Compound & Space group & Functional & Mean density of states in a window of roughly ±0.2 eV centred on E$_F$ [states/eV per atom] & Modulus of rigidity (Hill average) [GPa] & Young's modulus (Voigt–Reuss–Hill average) [GPa] & Second-order elastic constant C$_{11}$ [GPa] & Second-order elastic constant C$_{12}$ [GPa] & Second-order elastic constant C$_{13}$ [GPa] \\
\hline
tetragonal CoAuSn & I4/mmm & DFT (PBEsol) & 0.828 & 31.08 & 86.72 & 196.2 & 103.3 & 100.7 \\